crystal & space group & system & theory & result & measured \\
\hline
BPO4 & P3_121 & at a pressure of 15 GPa & DFT-PBEsol & a 4.259 Å; unit-cell edge length c 9.695 Å; theoretical density 3.459 g/cm³; average distance from each atom to its closest neighbor 1.458 Å; average distance from the B site to its 4 nearest neighbors 1.447 Å & BPO4 (high-pressure trigonal, quartz form, P3121): density 3.05 g/cm³ (experimental density); BPO4 (quartz type, P3121) at ambient pressure: a = 4.47, c = 9.926 Å (single crystal, rotating crystal and Weissenberg) \\
Sb4Se3Te3 & Pm & - & PBE+D3(BJ) & a 11.66 Å; length of lattice vector b 4.104 Å; unit-cell edge length c 12.21 Å; theoretical density 6.290 g/cm³; average distance from each atom to its closest neighbor 2.774 Å; β (conventional cell) 90.17 degrees & - \\
Mg10AlAs & Amm2 & ε_[010] = +2.4%, uniaxial & DFT-PBEsol & a 10.06 Å; length of lattice vector b 3.261 Å; unit-cell edge length c 15.66 Å; theoretical density 2.230 g/cm³; average distance from each atom to its closest neighbor 3.014 Å; shortest center-to-vertex distance in the Mg coordination polyhedron 2.903 Å & - \\
HgZnSe2 & P3m1 & - & DFT-PBEsol & a 4.140 Å; unit-cell edge length c 6.870 Å; theoretical density 6.904 g/cm³; average distance from each atom to its closest neighbor 2.500 Å & - \\